Compound	System	Method	Remark	Mean absolute ⁷¹Ga NQCC (C_Q) across 18 sites where that atom is Ga [MHz]	Lowest gallium-71 quadrupolar coupling magnitude C_Q across 18 sites where the atom is gallium [MHz]	Maximum absolute ⁷¹Ga quadrupolar coupling constant C_Q among 18 sites where that atom is Ga [MHz]	1σ variability of the ⁷¹Ga QCC magnitude (C_Q) among 18 Ga sites [MHz]
amorphous InGaZnO4	metal with a share of the trapped electrons at interstitial H (charge -1; with two electrons trapped on metals)	r²SCAN	such values missed their lab check; a learned potential made the glass; some sites may ionize in a larger cell; some sites include a lasting rearrangement of the glass; most sites are probably less stable than at charge +1	19.6	6.8	35.2	6.7